r²SCAN run on Si3N4 (P63/m, no. 176), diffusion of the O_N-Va_N complex, β-phase, charge state +2 (remark: At the highest saddle the closed shell isn't the lowest electronic state) finished: barrier to migration in the [0 0 1] direction = 5.01 eV, energy of the highest-lying transition state in which the impurity atom moves = 4.56 eV, E_m (3D, upper bound) = 5.40 eV